{"formula": "orthorhombic Zn2TiO4 (110)", "sg": "#74", "case": "terminated by a half layer of Zn, with ZnTiO4 beneath, from the bulk band edges", "xc": "DFT-r2SCAN", "electron affinity χ [eV]": 4.1}
{"formula": "monoclinic LuYO3 (110)", "sg": "#5", "case": "O-terminated, with YO, O and Y2O beneath, from the bulk band edges", "xc": "DFT-r2SCAN", "electron affinity χ [eV]": 0.7}
{"formula": "trigonal BiCoSeO6 (10-10)", "sg": "#163", "case": "terminated by a half layer of Bi2O4, with CoSe beneath, from the bulk band edges", "xc": "DFT-HSE06", "electron affinity χ [eV]": 4.1}
{"formula": "cubic Mg4P6N12Se (100)", "sg": "#217", "case": "terminated by a half layer of P, with 2 Mg beneath, from the bulk band edges", "xc": "DFT-HSE06", "electron affinity χ [eV]": 0.5}
{"formula": "Cu2In2SeS3", "sg": "C2", "case": "(001) surface, ending in S over In, from the bulk band edges", "xc": "DFT-r2SCAN", "electron affinity χ [eV]": 5.0}
{"formula": "monoclinic Ca2Ta2O7 (021)", "sg": "#12", "case": "O-terminated, with O beneath, from the bulk band edges", "xc": "DFT-HSE06", "electron affinity χ [eV]": 2.5}
{"formula": "rhombohedral Sc7BCl12 (10-10)", "sg": "#146", "case": "Cl-terminated, with Cl, Cl (out of ScCl), Sc, Cl, Sc, Cl, ScCl and ScB beneath, from the bulk band edges", "xc": "DFT-r2SCAN", "electron affinity χ [eV]": 3.8}
{"formula": "orthorhombic CrVO4 (001)", "case": "terminated by a half layer of Cr, with O beneath, from the bulk band edges", "xc": "DFT-HSE06", "electron affinity χ [eV]": 3.7}